Calculated properties

WC gives MgCu4Tl (space group F-43m) a lowest q = 0 optical phonon frequency ν_opt (minus sign if imaginary) of 90.32 cm^-1.

r2SCAN gives Al3Ga2N5 (space group R3m) an electron effective mass of 0.25 m_e.